r2SCAN+rVV10 predicts that the (110) surface plane of tetragonal Hf3Mn2Pd intermetallic in P4/mmm, #123 (t_film = 9.0 Å) (remark: doubtful: it includes the strain energy of another functional's geometry) has a surface formation energy of 2.0 J m⁻².